Task: estimate the PBEsol result for Mn3Co2Ni7 (space group P2/m) (biaxially strained by +1.6% in the (001) plane).
Answer: DOS near E_F (about ±0.4 eV) 1.317 states/eV per atom, spin polarization near the Fermi level 15.44 %, highest spin moment of any atom 2.807 μB, elastic strain energy 7.188 meV/atom and direction-averaged in-plane stress σ_ip (positive for tension) 6.316 GPa

Task: estimate the PBEsol result for Fe2Ga (space group Cmmm).
Answer: DOS near E_F (about ±0.4 eV) 0.844 states/eV per atom and highest spin moment of any atom 1.963 μB

Q: What does PBEsol give for Ga5InN6 (space group P4/mmm) (in the unit cell of Sc5InN6) (remark: doubtful)?
A: The DOS near E_F (about ±0.4 eV) is 0.078 states/eV per atom.

Q: What does rev-vdW-DF2 give for AuAlS2 (space group P4/mmm) ((010) biaxial strain, ε_∥ = +1%, ε_⊥ = 0)?
A: The DOS near E_F (about ±0.4 eV) is 0.334 states/eV per atom, the elastic strain energy is 2.211 meV/atom and the direction-averaged in-plane stress σ_ip (positive for tension) is 2.133 GPa.

Task: estimate the r2SCAN+D3(BJ) result for TiRu3O8 (space group P2/m) (biaxially strained by -1% in the (001) plane).
Answer: DOS near E_F (about ±0.4 eV) 0.549 states/eV per atom

Q: What does PBE give for Ti7Cu3Al4 (space group P4mm) ((001) biaxial strain, ε_∥ = -3%, ε_⊥ = 0)?
A: The DOS near E_F (about ±0.4 eV) is 0.918 states/eV per atom and the direction-averaged in-plane stress σ_ip (positive for tension) is -8.492 GPa.

Q: What does r²SCAN give for Ti5Cr2N7 (space group C2/m) (C2/m site ordering, fraction of unlike pairs = 48%)?
A: The DOS near E_F (about ±0.4 eV) is 0.377 states/eV per atom, the spin polarization near the Fermi level is -15.15 % and the highest spin moment of any atom is 2.315 μB.

Q: What does PBEsol give for Mn2CuAuIn8 (space group P422) (+2% uniaxial deformation along [110])?
A: The DOS near E_F (about ±0.4 eV) is 0.555 states/eV per atom, the spin polarization near the Fermi level is 1.57 % and the highest spin moment of any atom is 3.281 μB.